{"formula": "originally adsorbate-free Ge(100) with buckled dimer rows in p(2×2) order, with 9.4 S nm⁻² added by adsorption", "case": "removal of one surface atom as GeS(g), 1.28 nm² cell", "xc": "r2SCAN+rVV10", "remark": "not checked against measurements; a rebuilt layer, which a real surface needn't reach; an upper bound", "energy required for removal at the least strongly held site found, any ligands being taken from the surface [eV]": 3.02}